According to HSE06+SOC, holes in AlSiTe3 (P-31m) has a maximum PF/τ at 300 K with a Seebeck coefficient of at least 100 μV/K in magnitude of 16 ×10¹⁰ W/(m K² s). According to HSE06+SOC, ditin trisulfide (P21/m) has a σ/τ (undoped, best-conducting axis, 600 K) of 0.0011 ×10¹⁸ per Ω m s, a σ/τ (undoped, best-conducting axis, 900 K) of 0.037 ×10¹⁸ per Ω m s, an undoped electrical conductivity over relaxation time along the second principal axis at 600 K of 0.00065 ×10¹⁸ per Ω m s, an undoped electrical conductivity over relaxation time along the second principal axis at 900 K of 0.031 ×10¹⁸ per Ω m s, a smallest eigenvalue of the σ/τ tensor at zero doping and 600 K of 0.00046 ×10¹⁸ per Ω m s and a smallest eigenvalue of the σ/τ tensor at zero doping and 900 K of 0.021 ×10¹⁸ per Ω m s. According to r²SCAN, ZnCaSrAsP (Cmc21) (at 300 K) has a phonon thermal conductivity along the a axis of 3.7 W m-1 K-1, a κL along b of 1.9 W m-1 K-1 and a κph ∥ c of 2.5 W m-1 K-1. According to r²SCAN, OsSbSe (P21/c) has an ωLO,max of 285 1/cm. According to r²SCAN, CrAg6F12 (R-3) (remark: may be too low, without LO-TO splitting) has a maximum phonon frequency of 524 1/cm. According to r²SCAN, SrSiN2 (P21/c) has an electron Fröhlich coupling constant of 1.77, a polaron binding energy E_pol (electron) of 98 meV, an e⁻ polaron eff. mass of 0.63 m_e, a hole Fröhlich parameter αh of 3.12, a hole polaron binding energy of 172 meV and a polaron mass for holes of 2.6 m_e. According to r2SCAN+SOC, holes in Zn3CdS4 (P-43m) has an absolute Seebeck coefficient S(T = 600 K) at doping level N = 1e+18 cm⁻³ of 700 μV K⁻¹, an absolute Seebeck coefficient S(T = 600 K) at doping level N = 1e+19 cm⁻³ of 502 μV K⁻¹, an absolute Seebeck coefficient S(T = 600 K) at doping level N = 1e+20 cm⁻³ of 307 μV K⁻¹ and an absolute Seebeck coefficient S(T = 600 K) at doping level N = 1e+21 cm⁻³ of 130 μV K⁻¹. At the r²SCAN level, UNa4O5 (I4/m) (at 300 K) shows a lattice contribution to the thermal conductivity of 5.1 W m-1 K-1, a lattice thermal conductivity κ_pure of isotopically pure material of 5.1 W m-1 K-1, a κL at 100 nm grain size of 3.4 W m-1 K-1, a lattice contribution to the thermal diffusivity of 1.9 mm²/s, a CV per unit volume of 2.67 MJ/(m³ K) and a heat-capacity-weighted anharmonic phonon linewidth as a percentage of frequency of 3.1. At the r²SCAN level, MgSnAs2O8 (C2/m) shows a maximum phonon frequency of 1004 1/cm, a highest LO phonon frequency at Γ of 1004 1/cm, an average phonon frequency ⟨ω⟩ of 419 1/cm, a θD (from mean phonon frequency) of 803 K, a width of the largest phonon bandgap of 127 1/cm and an E_ZPE of 77.9 meV per atom. According to r2SCAN+SOC, Zn2CdMgTe4 (I-42m) has a ni at 900 K of 1.1e+15 cm⁻³. At the r²SCAN level, Be2ZnSe3 (Cc) shows a refractive index for light polarized at θ = 39° from z and φ = 180° from x of 2.410, a refractive index nb (E ∥ b) of 2.421 and a refractive index for light polarized at θ = 51° from z and φ = 0° from x of 2.428. At the r2SCAN+rVV10 and r2SCAN level, HgMgSe2 (P3m1) (remark: signs depend on the cell's orientation) shows a piezoelectric constant e15 of 0.19 C/m², a piezoelectric constant e22 of -0.03 C/m², a piezoelectric constant e31 of 0.23 C/m² and a piezoelectric constant e33 of -0.39 C/m². According to r²SCAN, SrInAlF6 (P312) has an ordinary refractive index of 1.529 and a refractive index for light polarized along the c axis of 1.511. At the r2SCAN+rVV10 level, hexagonal Sb2Te (P-3m1) (at 300 K) (remark: Its ground state's k-mesh showed a gap that its calculated bands lack, so these runs had an insulator's smearing and k-points, and their numbers may be far off; metallic, and in good metals electrons carry most of the heat; the lattice part leaves out scattering by electrons, so may be too high) shows a phonon thermal conductivity along the a axis of 2.5 W m-1 K-1, a κL along b of 2.5 W m-1 K-1 and a κph ∥ c of 0.75 W m-1 K-1. According to r2SCAN+rVV10, Eu3As2S8 (R-3c) (at 300 K) has a phonon thermal conductivity along the a axis of 0.31 W m-1 K-1, a κL along b of 0.31 W m-1 K-1 and a κph ∥ c of 0.63 W m-1 K-1. According to r²SCAN, SrLiBO3 (P21/c) has an rms vibrational amplitude of Li in the a direction at 298 K of 0.111 Å, a root-mean-square displacement of lithium atoms along b at 298 K of 0.103 Å, a u_rms of Li along c at 298 K of 0.110 Å, an rms vibrational amplitude of Sr in the a direction at 298 K of 0.093 Å, a root-mean-square displacement of strontium atoms along b at 298 K of 0.078 Å and a u_rms of Sr along c at 298 K of 0.091 Å.